CH2CO(ads) → CHCO(ads) + H(ads) on the Rh(111) surface by RPBE//rev-vdW-DF2 -> transition-state energy relative to the adsorbed reactant 0.40 eV, ETS − E(gas-phase reactant) -0.41 eV